DFT results

When tetragonal ordered Zr0.5Ti0.5PtSi [P-4m2] (under biaxial strain of -2.4% in the (100) plane, other dimensions fixed) is calculated with r2SCAN, the lowest optical phonon at the zone centre (negative if imaginary) is 109.0 cm⁻¹, the mean electronic relative permittivity is 15.44 and the long-wavelength refractive index (mean over directions) is 3.929.